hybrid DFT (HSE06) run on corundum-type In2O3 in R-3c finished: theoretical widest gap near the Fermi level = 2.783 eV, theoretical gap between filled and empty levels = 2.783 eV [expt.: band gap 3.0 eV (corundum type, approximate)]
DFT (r2SCAN) run on Ca4LaY3Te8 in R-3m, S substituting for Te (next to 3 Ca, 1 La and 2 Y), 1 in 16 finished: substitution energy = -0.88 eV
DFT (r2SCAN) run on Al₂SiO₅ in Cmcm, No. 63 finished: hole mass (harmonic mean over directions) = 2.047 m_e
DFT (LDA) run on alpha-SnS, Se incorporated on the Sn sublattice (SeSn), 1 of 16 replaced finished: theoretical widest gap near the Fermi level = 0.919 eV, theoretical gap between filled and empty levels = 0.919 eV [expt.: undoped SnS (Pnma): band gap 1.1 eV]
DFT-PBEsol run on FrLi₂As (010) in Pmmn, No. 59, film 17.6 angstroms in thickness finished: theoretical smallest direct gap = 0.517 eV
r²SCAN+SOC run on Hf₃ZrTiN₅ in R3m, No. 160, As incorporated on the N sublattice (AsN) (site 2 of 5), 1 of 20 replaced (remark: doubtful: it includes the strain energy of another functional's geometry) finished: substitution energy = 5.27 eV
hybrid DFT (HSE06) run on Ga₃NPAs (100) in Imm2, No. 44, film 7.4 angstroms in thickness finished: theoretical band gap = 0.78 eV
hybrid DFT (HSE06) run on LaY2Sc2, (101) film, about 12 Å thick (on the ordered crystal's own axes), with Hf for the outermost Sc finished: work function = 3.00 eV
DFT (r2SCAN) run on Ga₂BN₂P (100) in Imm2, No. 44, film 8.0 angstroms in thickness finished: surface energy = 1.26 J/m²
DFT-PBEsol run on TaMo4Si3 in C2/c, neutral Si vacancy (next to 8 Mo and 2 Ta), 32-atom cell, from the pure elements finished: defect formation energy = 3.34 eV
mBEEF run on Al₂S₂Se in I4₁md, No. 109 finished: volume = 24.8 Å³ per atom
GFN1-xTB (tight binding) run on Sn₂Si₃Ge in P2₁, No. 4 finished: volume = 20.6 Å³ per atom
DFT-PBEsol run on CuP₂ (001) in P2₁/c, No. 14, film 13.7 angstroms in thickness finished: ionization potential = 5.30 eV
HISS run on CaHgBr₂ (112̄0) in R3̄m, No. 166, film 10.4 angstroms in thickness finished: theoretical band gap = 3.61 eV
DFT-PBEsol run on RhCo4Ga5 in P4/mmm, neutral Rh vacancy, 40-atom cell, from the pure elements finished: defect formation energy = 1.31 eV
TM run on Sn₆AsTe₃S₂ (010) in C2/m, No. 12, film 19.1 angstroms in thickness finished: density of states within about 0.2 eV of the Fermi level = 0.322 states/eV per atom
DFT (r2SCAN) run on CaIrFeGe2 in I-4m2 finished: density of states within about 0.4 eV of the Fermi level = 0.549 states/eV per atom, spin polarisation near the Fermi level = -12.88 %, largest spin moment on one atom = 2.803 μB
SOGGA run on Li2SrGeS4 in I-42m, (100) surface, 13.0 Å film finished: ionization potential = 6.33 eV
HSE06@PBE run on Sn₃S₄Se₂ in C2/m, No. 12, two-dimensional (2D) nanosheet, thickness 1 layer finished: theoretical band gap = 1.75 eV
hybrid DFT (HSE06) run on MnCu₄S₅ (100) in I4̄, No. 82, film 8.1 angstroms in thickness finished: density of states within about 0.2 eV of the Fermi level = 0.200 states/eV per atom, spin polarisation near the Fermi level = 98.74 %, largest spin moment on one atom = 2.669 μB
AM05 run on ordered Ba₀.₅Ca₀.₅Au in P4/mmm, No. 123 (remark: doubtful: it includes the strain energy of another functional's geometry) finished: energy of formation = -0.69 eV per atom
DFT (LDA) run on V₃P in Pm3̄n, No. 223, Se incorporated on the P sublattice (Se_P), 1 of 8 replaced (remark: doubtful: it includes the strain energy of another functional's geometry) finished: substitution energy = 1.35 eV
HSE12s run on WMo₂S₅Te in Cm, No. 8, two-dimensional (2D) nanosheet, 3 monolayers finished: theoretical band gap = 0.29 eV
MS0 run on FrRbO4 in C2/m, (010) surface, 8.5 Å film finished: density of states within about 0.2 eV of the Fermi level = 1.961 states/eV per atom